CO2/GaN(0001) with NH2 and NH3 on the top-layer Ga atoms in a 3:1 ratio, coverage 0.95 per nm², reacted: CH2NO2 (with NH2 from the surface, on Ga)
functional: ωB97M-V//r2SCAN+rVV10
remark: not checked against measurements; the slab has an unscreened polarization field; other products may be lower
adsorption energy with surface reaction, referenced to the gas-phase molecule (exothermic negative): -0.74 eV

BCl3 on pristine WC(0001) with an outermost W layer, coverage 1.14 per nm², reacted: split into BCl2 (on W) and Cl (on W), 1 B-Cl bond opened
functional: rev-vdW-DF2
remark: the same calculation in r2SCAN+rVV10 missed its lab check; other products may be lower
adsorption energy with surface reaction, referenced to the gas-phase molecule (exothermic negative): -3.18 eV

CO on unterminated Ge(111)-(2×2) adatom/rest-atom surface, coverage 0.60 per nm², reacted: its C on 2 Ge, inserted into a surface bond, and in the surface 1 Ge-Ge bond opened
functional: ωB97M-V//r2SCAN+rVV10
remark: the same calculation in r2SCAN+rVV10 missed its lab check; other products may be lower
adsorption energy with surface reaction, referenced to the gas-phase molecule (exothermic negative): -0.10 eV

SiH3(NiPr2) adsorbate on a bare β-Si3N4(0001) slab, coverage 0.67 per nm², reacted: split into SiC6H14N (on N and Si), H (on Si) and 2 × H (on N), 1 Si-H and 2 C-H bonds opened
functional: rev-vdW-DF2//r2SCAN+rVV10
remark: not checked against measurements; the surface is metastable, as it has a lower form; other products may be lower
adsorption energy with surface reaction, referenced to the gas-phase molecule (exothermic negative): -6.88 eV